{"formula": "α-Ge3N4", "case": "+2.4% strain applied along the [11-20] axis", "xc": "hybrid DFT (HSE06)", "computed band gap [eV]": 3.58}